Within r2SCAN+rVV10, He/1H-MoS2 (one He atom, pristine free-standing monolayer) (noncovalently adsorbed) is found to have a distance from the centre plane of the sheet of 4.80 angstrom, a He Bader charge of 0.00 e, a closest He···S contact distance between guest and sheet of 3.69 angstrom, a maximum displacement of the membrane atoms of 0.00 angstrom and a net spin moment of 0.00 Bohr magnetons.
Within r2SCAN+rVV10, one Sb atom on free-standing pristine monolayer GaSe (where it lands) (remark: this method missed its lab check) is found to have an absolute out-of-plane displacement from the sheet mid-plane of 5.45 angstrom.